DFT results

1. B2 ReAl, keeping the MnAl lattice: LAK density of states within about 0.2 eV of the Fermi level 1.037 states/eV per atom, mean Fermi velocity 5.611 10⁵ m/s
2. Ta2Nb4FeIr in Pm: DFT-PBEsol density of states within about 0.2 eV of the Fermi level 0.654 states/eV per atom
3. Hg2ZnTe3 in I4/mmm: HSEsol density of states within about 0.2 eV of the Fermi level 0.357 states/eV per atom
4. TaRu7 in Fm-3m: DFT-r2SCAN density of states within about 0.2 eV of the Fermi level 0.899 states/eV per atom
5. WOs2Ni in P4/mmm, on the lattice of WFe2Ni: r2SCAN-L density of states within about 0.2 eV of the Fermi level 0.401 states/eV per atom, mean Fermi velocity 6.608 10⁵ m/s, largest spin moment on one atom 0.000 μB
6. Pt3SSe2Te3 in P3m1: DFT-HSE06 density of states within about 0.2 eV of the Fermi level 0.182 states/eV per atom
7. OsRhPtNi in Pmmm, (010)-plane biaxial strain: +3.6%: AM05 density of states within about 0.2 eV of the Fermi level 1.655 states/eV per atom, mean Fermi velocity 2.674 10⁵ m/s
8. Fe4Co2PdNi in P4mm, under 4 GPa pressure: DFT-r2SCAN density of states within about 0.2 eV of the Fermi level 0.611 states/eV per atom, spin polarisation near the Fermi level -60.11 %, largest spin moment on one atom 3.086 μB
9. HfTi2Cr2N5 in R3m, (0001)-plane biaxial strain: +2.4%, cell clamped out of plane: DFT-r2SCAN density of states within about 0.2 eV of the Fermi level 0.278 states/eV per atom, spin polarisation near the Fermi level -6.59 %, largest spin moment on one atom 2.591 μB, energy relative to the unstrained cell 22.04 meV/atom, mean in-plane stress, positive in tension 14.27 GPa
10. MnTe in P4/nmm: r2SCAN-L (remark: not the ground state) density of states within about 0.2 eV of the Fermi level 1.225 states/eV per atom, spin polarisation near the Fermi level -42.83 %, largest spin moment on one atom 2.416 μB; vs experiment: MnTe (NiAs type, P63/mmc): ordered moment 5 μB (for Mn)
11. Fe3CoSi4 in R3, +2.4% biaxial strain in the (0001) plane: WC density of states within about 0.2 eV of the Fermi level 0.822 states/eV per atom, spin polarisation near the Fermi level -2.49 %, largest spin moment on one atom 0.660 μB
12. Fe6PtPdNi2 in P4mm, (001)-plane biaxial strain: -4.5%: DFT-PBEsol density of states within about 0.2 eV of the Fermi level 0.732 states/eV per atom, spin polarisation near the Fermi level -39.44 %, largest spin moment on one atom 2.727 μB, energy relative to the unstrained cell 14.80 meV/atom, mean in-plane stress, positive in tension -5.410 GPa
13. V4InAlC2 in P-6m2: DFT-PBEsol density of states within about 0.2 eV of the Fermi level 0.590 states/eV per atom
14. MnNi7 in Fm-3m: DFT (LDA) density of states within about 0.2 eV of the Fermi level 1.464 states/eV per atom, spin polarisation near the Fermi level -41.42 %, largest spin moment on one atom 2.848 μB
15. Mg4IrNiIn2 in P-6m2: DFT-HSE06 density of states within about 0.2 eV of the Fermi level 0.449 states/eV per atom
16. CmSi2 in I41/amd: HISS density of states within about 0.2 eV of the Fermi level 0.410 states/eV per atom, spin polarisation near the Fermi level -5.08 %, largest spin moment on one atom 6.831 μB
17. NbMo6 in R-3m, (0001)-plane biaxial strain: +2.4%, cell clamped out of plane: HLE17 density of states within about 0.2 eV of the Fermi level 0.631 states/eV per atom
18. Na2HgSnS2Te2 in Fmm2, +1% uniaxial strain along [001]: DFT-PBEsol density of states within about 0.2 eV of the Fermi level 0.097 states/eV per atom, energy relative to the unstrained cell 0.205 meV/atom, uniaxial stress, positive in tension 0.233 GPa
19. Mn2Fe3Pt2Pd in Pmm2: HISS (remark: not the ground state) density of states within about 0.2 eV of the Fermi level 0.267 states/eV per atom, spin polarisation near the Fermi level -20.83 %, largest spin moment on one atom 4.409 μB
20. PtPdSi4 in R-3m: SCAN+rVV10 density of states within about 0.2 eV of the Fermi level 0.302 states/eV per atom
21. ScAgLi2 in Fm-3m: WC density of states within about 0.2 eV of the Fermi level 1.305 states/eV per atom, mean Fermi velocity 2.602 10⁵ m/s
22. D03 Cu3Sn: DFT-r2SCAN density of states within about 0.2 eV of the Fermi level 0.203 states/eV per atom, mean Fermi velocity 12.90 10⁵ m/s
23. CaCuAs in P-6m2: DFT-HSE06 density of states within about 0.2 eV of the Fermi level 0.123 states/eV per atom
24. Co2Ir4GaAl in P4/mmm: DFT-PBEsol density of states within about 0.2 eV of the Fermi level 1.134 states/eV per atom, spin polarisation near the Fermi level -59.09 %, largest spin moment on one atom 1.891 μB, orbital moment of the most magnetic element 0.079 μB, shear modulus (Hill average) 81.84 GPa, Young's modulus (Hill average) 222.4 GPa
25. FeIr4In3 in P4/mmm, keeping the FeIr4Al3 lattice: r2SCAN+SOC density of states within about 0.2 eV of the Fermi level 0.437 states/eV per atom, largest spin moment on one atom 3.242 μB, largest orbital moment on one atom, in size 0.035 μB
26. WTa2Co in R-3m: DFT-PBEsol density of states within about 0.2 eV of the Fermi level 1.079 states/eV per atom, mean Fermi velocity 3.221 10⁵ m/s
27. FeCo2Ge in P4/mmm, (001)-plane biaxial strain: -0.8%: TM density of states within about 0.2 eV of the Fermi level 0.501 states/eV per atom, mean Fermi velocity 3.647 10⁵ m/s, spin polarisation near the Fermi level -21.92 %, largest spin moment on one atom 2.744 μB
28. Ru8Si in I4/mmm, -1.2% [110] uniaxial strain: DFT-PBEsol density of states within about 0.2 eV of the Fermi level 0.912 states/eV per atom, energy relative to the unstrained cell 1.903 meV/atom, uniaxial stress, positive in tension -3.888 GPa
29. V7Co in Im-3m: r2SCAN-L density of states within about 0.2 eV of the Fermi level 1.311 states/eV per atom
30. NiAs-type AlAs: DFT-r2SCAN density of states within about 0.2 eV of the Fermi level 0.155 states/eV per atom, mean Fermi velocity 7.128 10⁵ m/s
31. NbAlF3 in Pm-3m: vdW-DF-cx density of states within about 0.2 eV of the Fermi level 1.274 states/eV per atom
32. CeIrAl4Ga2 in P4/mmm, under +6.75% shear between [110] and [001]: DFT-HSE06 density of states within about 0.2 eV of the Fermi level 0.354 states/eV per atom, energy relative to the unstrained cell 18.78 meV/atom, shear stress 4.862 GPa